Mg3Cd2HgTe6 [Cm], +3% uniaxial strain along [100], other dimensions held by vdW-DF2 → orientationally averaged effective hole mass (harmonic average) 0.243 mₑ
dimorphite (As4S3) by rev-vdW-DF2 → orientationally averaged effective hole mass (harmonic average) 1.224 mₑ
Pb2Cd4SSe5 [P3m1, no. 156] by r2SCAN+rVV10 → orientationally averaged effective hole mass (harmonic average) 1.249 mₑ
Sn2Mg2SSe3 [P3m1, no. 156] by r2SCAN (remark: doubtful) → orientationally averaged effective hole mass (harmonic average) 0.557 mₑ